Simulation summary

When gaseous LaI2⁻ (singlet, anion of: lanthanum diiodide) is calculated with ωB97X-D3(BJ), the La-I distance (center to ligand) is 2.946 Å and the I-La-I angle is 157 degrees.